Computed values

N₄Ti₃W in Cmm2, #35 by r²SCAN => calculated band gap 0.00 eV
FH₃La₄Se₂Te₂ in Cm, #8 by PBEsol => calculated band gap 1.41 eV